First-principles data

Q: What does PBEsol ΔSCF on r2SCAN+rVV10 geometries give for a Cl atom (bonded to Si, and to Ru of the surface) of intact adsorbed SiH3Cl on 0.25 ML O(hcp)/Ru(0001)-(2×2) (coverage 0.99 × 10¹⁴ cm⁻²) (remark: its lab check passed, but had no case like this; at best metastable, as a reacted form is lower)?
A: The Cl 2p3/2 core-level binding energy relative to E$_F$ (calibrated against one experimental peak) is 199.91 eV.

Q: What does PBEsol ΔSCF on r2SCAN+rVV10 geometries give for a Cl atom (in Cl4HOSi2; bonded to Si; one of 4 alike) of the adsorbed product of the step O-Si(SiCl3)Cl2* + H2O → O-Si(SiCl3)Cl(OH)* + HCl (earlier: Si2Cl6 binds at O-H and loses Cl as HCl; SiCl3 = trichlorosilyl) on amorphous SiO2 with 4.1 OH per nm² (coverage 0.69 per nm²) (remark: its lab check passed, but had no case like this; one small patch, and a learned potential made the glass; the surface is metastable, as it has a lower form; the product may have lower forms)?
A: The BE(Cl 2p3/2) relative to E$_{vac}$ of the surface prior to adsorption (single-line experimental calibration) is 205.69 eV.